Calculated properties

With LAK on r2SCAN geometries, we obtain for Si (Fd-3m) with V on 0.781% of the Si sites (3.9×10²⁰ cm⁻³) (periodic array of neutral dopants, at the undoped r2SCAN lattice, no spin-orbit coupling) (remark: not checked against measurements; its carriers are neither clearly free nor bound; the valence band edge is ill-defined) an average majority-spin V d-level energy in the conduction band above the valence-band edge of 1.63 eV, a bottom of the majority-spin vanadium d band within the conduction band above the valence-band edge of 1.35 eV, an E_top(majority-spin V d, CB) − E_VBM of 2.07 eV, a filling fraction of the majority-spin V d state in the conduction band of 0.0 % and a share on V of the majority-spin V d level in the conduction band of 42 %.